DFT results

At the DFT (PBE) level, L12 CrPt3 in #221 shows a density ρ of 17.65 g/cm^3, a cohesion energy of 5.43 eV per atom and a total DOS at the Fermi energy of 1.37 per eV per atom. At the DFT (r2SCAN) level, trigonal CsFe(CO3)2 in #147 shows a total magnetic moment per atom of 0.00 μB per atom.